First-principles data

Task: estimate the r2SCAN+rVV10 result for polar orthorhombic (Pca21) ZrO2 with Gd on 6.25% of the cation sites and compensating vacancies on 1.56% of the O sites ((111) film at -1% biaxial strain, one quasi-random Zr30Gd2O63 cell).
Answer: Z*(Gd), mean 4.06 e, Z*(Zr), mean 5.35 e and Z*(O), mean -2.68 e